First-principles data

Formula & Space group & Case & Functional & Remark & Result \\
\hline
tetragonal Mn1 O6 W1 Zn1 & P4$_{2}$nm, no. 102 & T/K = 600 & r2SCAN+U & - & lattice thermal conductivity κ$_{L}$ in the a direction 4.0 W/m·K; b-axis lattice thermal conductivity 4.0 W/m·K; lattice thermal conductivity along [001] 3.2 W/m·K \\
Ba5In4Te4S7 & Imm2 & at 600 K & r2SCAN+rVV10 & - & κ$_{L}$ 0.70 W/m·K; lattice thermal conductivity without isotope scattering 0.70 W/m·K; phonon thermal conductivity κ$_{ph}$ in grains of size 100 nm 0.62 W/m·K; lattice thermal diffusivity α$_{L}$ 0.54 mm²/s; C$_{V}$/V 1.29 MJ/(m³ K); anharmonic phonon linewidth as a percentage of phonon frequency (weighted by heat capacity) 4.7 \\
tetragonal tungsten digermanide (WGe$_{2}$) & I4/mmm, no. 139 & T/K = 600 & r²SCAN & metallic, and in good metals electrons carry most of the heat; by r2SCAN, their part is 27 W/(m K) at 300 K; the lattice part leaves out scattering by electrons, so may be too high & lattice thermal conductivity κ$_{L}$ in the a direction 7.6 W/m·K; b-axis lattice thermal conductivity 7.6 W/m·K; lattice thermal conductivity along [001] 8.9 W/m·K \\
Pr2NiO4 & P42/ncm & at 300 K & r2SCAN+U & - & κ$_{L}$ 3.5 W/m·K; lattice thermal conductivity without isotope scattering 3.5 W/m·K; phonon thermal conductivity κ$_{ph}$ in grains of size 100 nm 2.8 W/m·K; lattice thermal diffusivity α$_{L}$ 1.3 mm²/s; C$_{V}$/V 2.58 MJ/(m³ K); anharmonic phonon linewidth as a percentage of phonon frequency (weighted by heat capacity) 4.4 \\